Computed values

Within HISS + transition-state theory with r2SCAN prefactors, an O vacancy in amorphous InGaZnO4 (cooled at 270 K/ps) (168-atom sample no. 5) (remark: a learned potential made the glass; not checked against measurements; the highest saddle's energy is only estimated; corrected for the glass's own relaxation; a lower path may be missing) is found to have a common logarithm of the defect's diffusion coefficient in cm² s⁻¹, charge state +2, 100 °C of -14.5, a common logarithm of the defect's diffusion coefficient in cm² s⁻¹, charge state +2, 200 °C of -11.9, a common logarithm of the defect's diffusion coefficient in cm² s⁻¹, charge state +2, 300 °C of -10.3 and a common logarithm of the defect's diffusion coefficient in cm² s⁻¹, charge state +2, 400 °C of -9.2.